DFT results

At the PBEsol level, the (100) surface of AlSb (I-4m2) (16.3 Å film) shows a mean nearest-neighbor separation of 2.794 Å, a geometric slab thickness excluding atomic radii of 13.85 Å and a minimum nearest-neighbour distance of 2.764 Å.

At the PBE level, a (010)-oriented film of NbWSi4 (about 12 Å thick ({001} on the underlying tetragonal axes), with Ge for the outermost Si) shows a mean nearest-neighbor separation of 2.623 Å, a distance between the outermost atomic planes of 11.08 Å and a first-neighbor distance from a substitutional site to the film's host atoms of 2.619 Å.

At the PBEsol level, Nb2Cr2CN(010) surface (P21/m) (4.6 Å film) (remark: doubtful) shows a mean nearest-neighbor separation of 2.000 Å, a geometric slab thickness excluding atomic radii of 3.215 Å and a minimum nearest-neighbour distance of 1.921 Å.

At the PBE level, ScCuTe2(11-20) surface (P3m1) (6.3 Å film) shows a mean nearest-neighbor separation of 2.656 Å, a geometric slab thickness excluding atomic radii of 4.634 Å and a minimum nearest-neighbour distance of 2.563 Å.